First-principles data

r²SCAN run on YSc3Ni4 (space group R-3m, #166), neutral Sc-on-Ni antisite (Sc_Ni) (11-fold site), 32-atom cell finished: mean outward relaxation of the nearest neighbours around the defect = 0.092 angstrom, max. displacement of host atoms = 0.335 angstrom
r²SCAN run on Ca5Y3S8 (space group R-3m, #166), neutral Y-site vacancy (V_Y), 32-atom cell finished: mean outward relaxation of the nearest neighbours around the defect = 0.071 angstrom, max. displacement of host atoms = 0.092 angstrom
r²SCAN run on In4Al2P3As3 (space group P3m1, #156), neutral As-on-In antisite (As_In) (site 4 of 4), 48-atom cell finished: mean outward relaxation of the nearest neighbours around the defect = 0.010 angstrom, max. displacement of host atoms = 0.076 angstrom
r²SCAN run on MgBeZn2O4 (space group I-42m, #121), neutral Be-on-Zn antisite (Be_Zn), 40-atom cell finished: mean outward relaxation of the nearest neighbours around the defect = -0.244 angstrom, max. displacement of host atoms = 0.249 angstrom
PBEsol run on Cr3CAs (space group Cmcm, #63), neutral Cr-on-As antisite (Cr_As), 30-atom cell (remark: not the ground state) finished: mean outward relaxation of the nearest neighbours around the defect = -0.034 angstrom, max. displacement of host atoms = 0.173 angstrom
r²SCAN run on Y2Ni4GeAs3 (space group P-4m2, #115), neutral Ni-site vacancy (V_Ni) (site 1 of 3), 30-atom cell finished: mean outward relaxation of the nearest neighbours around the defect = -0.021 angstrom, max. displacement of host atoms = 0.059 angstrom
r²SCAN run on PdCuZn2 (space group Fm-3m, #225), neutral Zn-on-Cu antisite (Zn_Cu), 32-atom cell finished: mean outward relaxation of the nearest neighbours around the defect = 0.040 angstrom, max. displacement of host atoms = 0.040 angstrom
r²SCAN run on RuCo2NiAl4 (space group P4/mmm), neutral Al vacancy, 32-atom cell finished: mean outward relaxation of the nearest neighbours around the defect = -0.012 angstrom, max. displacement of host atoms = 0.044 angstrom